DFT results

DFT-PBEsol gives La2YIrO7 (Ama2) (remark: doubtful: the cell and its end members may not have kept one structure) a ΔE_mix vs. Cmcm La3IrO7 and Cmcm Y3IrO7 of -9.503 meV/atom.